MgTi5 [P-6m2] (at 10 GPa) was studied in MACE-MPA-0 (machine-learned potential) (remark: without LO-TO splitting), where its highest phonon wavenumber at q = 0 (without LO–TO splitting) equals 270 cm⁻¹.
the indium gallium aluminum nitride InGaAl6N8 [P3m1, trigonal] was studied in PBEsol (remark: without LO-TO splitting), where its highest phonon wavenumber at q = 0 (without LO–TO splitting) equals 847 cm⁻¹.